We ran PBEsol on r2SCAN+rVV10 geometries on an unsupported 6-cation-layer HfO2 (-111) slab cleaved from the monoclinic P21/c phase (2 H2O on each face, 2 Y_Hf + 1 V_O per 44 Å² cell, dopants in the surface cation layer) (remark: the same calculation in r2SCAN+rVV10 missed its lab check; includes a lasting rearrangement of the host) and found that its Y segregation energy relative to the slab centre (negative if favourable) is -0.864 eV per Y.
When polar orthorhombic (Pca21) HfO2 with Ba on 6.25% of the cation sites and compensating vacancies on 3.12% of the O sites (clamped to the polar phase's (001) plane at 0% biaxial strain, in its own lowest orientation, one quasi-random Hf30Ba2O62 cell) is calculated with DFT (PBEsol) (remark: not checked against measurements), the shortest edge length of the pseudo-cubic unit cell is 5.016 Å, the intermediate pseudo-cubic cell parameter is 5.101 Å and the largest of the three pseudocubic cell lengths is 5.273 Å.
We ran r2SCAN+rVV10 + harmonic transition-state theory on rescaled rev-vdW-DF2 geometries and vibrations on outward diffusion of F at the Ni/Si-terminated NiSi(111) surface (axes b < a < c, the most weakly bound atom of an adsorbed layer of 5.2 F atoms/nm² (4 per cell), with the others left on the surface, from its most stable site 2.15 to 4.3 Å deep to that up to 2.15 Å deep) (remark: not checked against measurements) and found that its log10 of the rate coefficient in 1/s at 200 °C is 3.0, its log10 of the rate coefficient in 1/s at 300 °C is 4.7 and its log10 of the rate coefficient in 1/s at 400 °C is 5.9.
We ran HSE06 on r2SCAN geometries on an extra Mg atom in amorphous Y2O3 (mean over cells' lowest sites) (remark: not checked against measurements; a learned potential made the glass; charge or spin leaves the guest in some cells; a charge between them is left out, as it didn't stay on the guest) and found that its (0/2+) defect level above the top of the valence band is 4.47 eV.
We ran RPBE//rev-vdW-DF2 on the net deposition reaction 5 Ti(CH3CH(CH3)O)4(gas) + 3 SiH3N(CH3)2(gas) = Ti5Si3(solid) + 20 CH3C(CH3)O(gas) + 3 CH3NCH2(gas) + 16 H2(gas) (remark: this method missed its lab check, putting depositions too far uphill) and found that its electronic energy of reaction is 27.31 eV, its ΔrG at 200 °C, pi = 1 bar for every gas is 0.92 eV, its ΔrG at 300 °C, pi = 1 bar for every gas is -3.70 eV and its ΔrG at 400 °C, pi = 1 bar for every gas is -8.33 eV.
We ran ωB97M-V/SMD//B3LYP-D4 on the second transition state in the aqueous cleavage of the Si-O bond of Si(OSiH3)(OH)F-OSiH3 (a cluster model of SiO2) by two HF (3 further explicit waters, etchant at 1 mol/L, its parts already together, associative path; at this point: 3 H transfers) and found that its Wiberg bond order between the central Si and the leaving O is 0.45, its q_IAO(central Si) is 1.98 e and its leaving O atom charge (IAO) is -0.90 e.
We ran DFT-LDA on Pca2₁ ZrO2 with 6.25% Al on cation sites and 3.12% Cl on anion sites (stress-free, Zr30Al2O62Cl2 SQS supercell, one configuration) (remark: not checked against measurements) and found that its cell parameter a is 5.255 Å, its cell parameter b is 5.021 Å and its c lattice parameter is 5.045 Å.
When S bound to a monovacancy in Pt (No. 225) (S coordination: 8 Pt, incl. E_f(vacancy), S source: S2 gas) is calculated with PBEsol on rescaled r2SCAN geometries (remark: not checked against measurements; run without spin, though r2SCAN would give the crystal moments), the E_sol (no ZPE) is 0.27 eV and the solution energy with zero-point vibrational energy (ZPVE) evaluated at the r2SCAN level is 0.29 eV.
We ran transition-state theory on r2SCAN+rVV10 on the reaction Si-CH3 + CH3OH → Si-OCH3 + CH4 of one molecule with one Si-CH3 bond in Si30C10O55H30 supercell representing OSG (SiCOH) with 1 terminal methyl per 3 Si (one site picked for a low-lying TS, d(Si–C) = 1.84 Å, attacked Si bound to 3 O + 1 C, leaving C to 3 H + 1 Si, ∠Si–C–X = 110°, 111°, 112°) (remark: not checked against measurements; the glass is a bond-switching model; no tunnelling or back reaction) and found that its lg A at 25 °C (prefactor A in s⁻¹, incl. ZPVE contribution) is 13.7, its log10 of the rate constant in s⁻¹ from the pre-reaction complex at 400 °C is -0.7, its decadic logarithm of the rate in s⁻¹, normalised per bond, with the dissolved molecules in equilibrium with 1 bar of gas at 400 °C is -4.6, its lg A at 400 °C (prefactor A in s⁻¹, incl. ZPVE contribution) is 12.6, its log10 of the rate constant in s⁻¹ from the pre-reaction complex at 900 °C is 4.6 and its decadic logarithm of the rate in s⁻¹, normalised per bond, with the dissolved molecules in equilibrium with 1 bar of gas at 900 °C is -0.5.
When Ir in place of one Si atom 5.0 Å below the Si/Ti-terminated TiSi(210) surface (axes b < c < a) is calculated with BEEF-vdW on rescaled rev-vdW-DF2 geometries (remark: the same calculation in rev-vdW-DF2 missed its lab check on pure metals), the Ir_Si defect formation energy with chemical potentials from solid Ir and solid Si is 0.85 eV.
We ran DFT (PBEsol) on Ti diffusion along the Σ11 (332)[1-10] symmetric tilt grain boundary in fcc Al (remark: the same calculation in r2SCAN missed its lab check; may depend on the cell's width) and found that its activation energy in the easiest direction minus the bulk value is -0.87 eV and its Qgb,min − Q_bulk + E_seg is -0.92 eV.
We ran DD-RSH-CAM on Re replacing Nb in ferroelectric LiNbO3 (No. 161) and found that its highest stable charge state is 2 e and its minimum stable charge state is -4 e.
We ran r2SCAN+rVV10 on a Ru atom (bonded to 4 O, and to As of the surface) of intact adsorbed RuO4 on bare In0.5Ga0.5As(110) (coverage 0.69 per nm²) (remark: the alloy is an ordered stand-in; a bond of the surface opens) and found that its Ru-O bond length (min) is 1.65 Å, its longest Ru-O bond distance is 1.94 Å, its length of the Ru-As bond to the substrate is 2.43 Å and its z − z(top heavy atom of the adsorbate-free surface) is 0.7 Å.
We ran HSE06-D3(BJ)//r2SCAN+rVV10 on the ligand transfer F* + BBr3 → Br* + BFBr2, which hands Br to a top Hf atom (originally bonded to 5 F and 1 O) on amorphous HfO2 with 6.7 F per nm² (1.19 nm² cell) (remark: r2SCAN+rVV10 missed its lab check on barriers; a more strongly bound state lies off this path; no saddle was found; one patch of a glass that a learned potential made; the surface is metastable, as it has a lower form) and found that its overall activation barrier including product desorption (maximum energy increase from any state to a subsequent one) is 1.01 eV.
When ZrSSe (Se-Zr-S from the top) on ZrS2 in the AbC AbC stacking (anion positions in capital letters, lowest plane first, strained to remove the lattice mismatch) is calculated with r2SCAN+rVV10 (remark: not checked against measurements), the absolute Γ-point VBM position (referenced to the vacuum above) is -6.199 eV, the layer 1 character of the valence-band maximum (bottom layer = 1) is 0.00 %, the layer 2 character of the valence-band maximum (bottom layer = 1) is 100 %, the CBM at M vs. vacuum (top surface) is -5.320 eV, the contribution of layer 1 from the bottom to the conduction band minimum is 78 % and the contribution of layer 2 from the bottom to the conduction band minimum is 22 %.
We ran r2SCAN meta-GGA on La,Cl-codoped t-Hf0.5Zr0.5O2 (P42/nmc) with 6.25% La on the cation sublattice and 3.12% Cl on the anion sublattice (stress-free, Hf15Zr15La2O62Cl2 SQS supercell, one configuration) (remark: not checked against measurements; the tetragonal cell is distorted, and is tetragonal only on average) and found that its shortest edge length of the pseudo-cubic unit cell is 5.160 Å, its intermediate pseudo-cubic cell parameter is 5.204 Å and its largest of the three pseudocubic cell lengths is 5.260 Å.
We ran RPBE on rescaled r2SCAN geometries on the Mn_Cu-H_i pair in Al2Cu (No. 140) (θ phase, supercell of 96 sites, pair separation 1.60 Å, 3 common host neighbours, H coordinated by 3 Al) (remark: not checked against measurements; the functionals find different magnetic states; may not be converged with the k-mesh) and found that its binding energy Eb (positive values indicate an attractive interaction) is 0.100 eV.
We ran HSE06 hybrid DFT on La:HfO2 (polar Pca2_1, 12.5% cation substitution, adjacent cation planes ⊥ a filled in sequence, compensating vacancies on 3.12% of O sites) (fully relaxed Hf28La4O62 supercell) (remark: not checked against measurements) and found that its calculated bandgap energy (counting any defect levels) is 5.40 eV.
When ZnBr2 sublimation as Zn2Br4 vapor (2 formula units per gas molecule) (framework-type crystal in I41/acd with 16 f.u./primitive cell) is calculated with r2SCAN+rVV10//rev-vdW-DF2 (remark: the same calculation in rev-vdW-DF2 missed its lab check on differences between like compounds), the magnitude of the static lattice energy (vibrations neglected) is 204.0 kJ mol⁻¹ and the sublimation enthalpy ΔH_sub at 298 K is 199.1 kJ mol⁻¹.
We ran r2SCAN on r2SCAN+rVV10 geometries on a surface Ti atom (bonded to 5 O, and to O of the adsorbate; 0.8 Å below the adsorbate-free surface's top heavy atom) beside intact adsorbed O3 on clean (101) face of TiO2 in the anatase structure (surface coverage 0.86 nm⁻²) and found that its ground-state q_Bader(Ti) is 2.29 e and its final-state partial charge on Ti from Bader analysis, including the charge of the core hole is 2.09 e.
We ran ωB97X-D3(BJ) on gaseous Cr(CO)5(OH2)⁺ (doublet, cation of: aquapentacarbonylchromium) and found that its highest CO ligand spin population (Hirshfeld) is 0.05 and its Hirshfeld spin population on the H2O ligand is 0.03.
We ran HISS on V_O in a-In-Ga-Zn-O (In:Ga:Zn = 2:3:1) (174-atom model no. 2, EF = E_CBM, chemical potential from ½O2) (remark: a learned potential made the glass; not checked against measurements; corrected for the glass's own relaxation) and found that its E_form (q = +2, most stable site) is 2.53 eV.
When Sr(C2O4)(OH)(H2O)5⁻ (aq) (dodecahedral, singlet, ligand bound by 2 carboxyl O; ligand, in any protonation state: oxalate) is calculated with B3LYP-D4/C-PCM with 12 explicit outer waters, the Sr–O(ligand carboxyl) bond distance (mean) is 2.604 Å, the average Sr–OH bond length is 2.548 Å, the average Sr–OH₂ bond length is 2.693 Å, the H-bond count with outer waters (solute as donor) is 11 and the hydrogen-bond number NHB (donor: outer waters, acceptor: solute) is 10.
When the Ca–Zn complex (Ca(Ga)–Zn(Ga)) in GaN (charge -1, spin 1/2, about Cs symmetry, nucleus: Zn with 4 N at 2.00 to 2.03 Å, part of the defect, 2.03 Å from the atom with the most spin) is calculated with DD-PBE0 on HSE06 geometries, the eQV_zz/h (⁶⁷Zn) is 14.8 MHz and the spin density integrated over the atom's Voronoi cell is 0.016 electrons.
We ran PBEsol on r2SCAN geometries on diffusion of interstitial vanadium in B2Zr (No. 191) (remark: not checked against measurements; may not be converged with the cell's size) and found that its formation energy of the highest transition state for V migration, referenced to bulk V is 11.02 eV.
When gaseous CoCl2(py) (name: dichloro(pyridine)cobalt) is calculated with binary-encounter-Bethe (BEB) theory on G0W0 levels//ωB97X-D3(BJ) (remark: not checked against measurements), the 10 eV total electron ionisation (EI) cross-section is 0.00861 Å², the 12 eV total electron ionisation (EI) cross-section is 0.836 Å², the 15 eV total electron ionisation (EI) cross-section is 3.32 Å², the 20 eV total electron ionisation (EI) cross-section is 7.80 Å², the 30 eV total electron ionisation (EI) cross-section is 14.6 Å² and the 50 eV total electron ionisation (EI) cross-section is 20.7 Å².
When a 4-atom Sb cluster on Ag(111) (lowest form found, unreacted with the surface) is calculated with r2SCAN+rVV10 (remark: this method missed its lab check), the energy gain per atom on clustering of isolated adatoms (positive if clustering is favourable) is 0.44 eV, the energy cost of splitting off one atom as an isolated adatom is 0.50 eV, the energy released per atom on forming the adsorbed cluster from free gas-phase atoms (positive if exothermic) is 3.13 eV and the energy to split into supported clusters of 2 and 2 atoms is 0.82 eV.
We ran r2SCAN meta-GGA on Gd on Mg's site in MgZnO2 (Pmc21) (an ordered alloy) and found that its Bader charge on Gd for defect charge state q = +1 is 2.10 e.
When the O–Si complex (O(P)–Si(Ga)) in GaP (charge 0, Cs symmetry, local vibrational mode: the 4th highest of 6, in a phonon gap) is calculated with r2SCAN meta-GGA, the mode KE fraction on one nearby Ga is 0.03 and the angle of the mode eigenvector to a ⟨100⟩ axis at the defect's oxygen atom is 19 degrees.
When an ordered monolayer of the alcohol C18H38O (R-OH → RO* + H*, R = octadecyl, H* on a surface anion) on adsorbate-free AlN(10-10) (grafting density 2.59 molecules/nm², 2 per simulation cell) is calculated with BEEF-vdW on rev-vdW-DF2 geometries (remark: this kind of calculation missed its lab check; such changes were mostly too negative), the Φ_coated − Φ_uncoated (step in E_vac at zero band bending) is -0.16 eV.
When Ru on Sn's site in Zn2SnO4 (P4122) (in the growth that favours it most, with chemical potentials relative to the elements of 0 eV for Ru and -2.02 eV for Sn) is calculated with r2SCAN with HSE06 band edges (remark: not checked against measurements), the defect formation energy ΔHD,q (q = +1, EF = EV) is -1.68 eV, the defect formation energy ΔHD,q (q = 0, EF = EV) is 0.36 eV, the defect formation energy ΔHD,q (q = -1, EF = EV) is 3.59 eV and the defect formation enthalpy with the Fermi energy at midgap is -0.04 eV.
When an isolated Sb atom adsorbed on the basal plane of single-layer 1T-PtS2 is calculated with r2SCAN+rVV10 (remark: this method missed its lab check on barriers; a lower route may have been missed; assumes that the spin changes freely along the path; functionals disagree on its spin), the lowest-barrier direction's hop activation energy is 0.131 eV.